Compound; Symmetry; System; Method; Remark; Result
4H-silicon carbide; -; P incorporated on the Si sublattice, 4H polytype, charge +1, on the Si site with 4 C at 1.88 to 1.89 Å; DFT-r2SCAN; such values missed their lab check; average change in carbon 1s binding energy from its perfect-crystal value for 4 atoms 1.8 Å from the defect center (initial-state approximation) 1.21 eV
carbon; Fd-3m; H interstitial paired with a substitutional N atom, charge 0; DFT-r2SCAN; such values missed their lab check; "initial-state C 1s core-level binding-energy shift relative to the perfect crystal (single atom 1.7 Å from the defect center, lower value of the 2 inequivalent sites at that distance) -2.48 eV; average initial-state C 1s core-level shift (CLS, binding-energy scale) from pristine bulk for 3 atoms in the shell 1.7 Å from the defect center, higher in value of the shell's 2 environments 0.91 eV; average change in carbon 1s binding energy from its perfect-crystal value for 3 atoms 2.4 Å from the defect center (initial-state approximation) -0.35 eV; average change in carbon 1s binding energy from its perfect-crystal value for 4 atoms 2.5 Å from the defect center (initial-state approximation) 0.23 eV; average change in carbon 1s binding energy from its perfect-crystal value for 3 atoms 2.7 Å from the defect center (initial-state approximation) -0.07 eV; ΔE_B(C 1s) w.r.t. perfect bulk (initial-state approx., 1 atom, 3.8 Å from defect center) -0.27 eV"